Calculated properties

An O atom (neighbours Ga at 1.87 Å (which has 3 O), Ga at 1.91 Å (4 O), In at 2.21 Å (5 O); 1.79 Å from the defect) at an O vacancy holding one H (charge 0; as H on metal; the missing O was bonded to 3 In and 1 Ga; nearest metals Ga at 1.7 Å, In at 2.0 Å, In at 2.3 Å, In at 2.5 Å and Ga at 3.4 Å) in amorphous InGaZnO4 was studied in r2SCAN (remark: not checked against measurements; a learned potential made the glass; this form is never the stable one in HSE06), where its ¹⁷O isotropic hfcc equals -70.9 MHz, its ¹⁷O HFC tensor principal value of least magnitude equals -61.9 MHz, its principal ¹⁷O HFCC (middle in magnitude) equals -62.2 MHz and its principal value of A(¹⁷O) with the largest magnitude equals -88.5 MHz.